DFT results

Task: estimate the DFT-PBEsol result for BaLaCu$_{2}$O$_{6}$ (P4/mmm, no. 123) (remark: doubtful: it includes the strain energy of another functional's geometry).
Answer: formation energy -1.78 eV/atom